Relaxed structures from a DFT study of the gas-phase protolysis SiH2I2 + HN(CH3)2 → SiHI2N(CH3)2 + H2

They can include metastable forms and fragments. Learned potentials proposed many of the starting structures.

The reactants' complex (2 C, 9 H, 2 I, 1 N and 1 Si atoms, singlet), relaxed in ωB97X-D3(BJ):
15
pbc="F F F"
I 2.918 0.815 0.535
Si 0.776 1.427 -0.489
H -0.156 2.135 0.408
H 0.328 0.689 -1.688
I 1.552 3.472 -1.735
C 0.314 -1.59 -0.174
H -0.048 -1.557 -1.211
H 1.408 -1.68 -0.185
H -0.123 -2.469 0.329
N -0.067 -0.339 0.497
H 0.324 -0.334 1.435
C -1.525 -0.179 0.566
H -2.014 -1.068 0.997
H -1.912 -0.024 -0.454
H -1.775 0.703 1.17
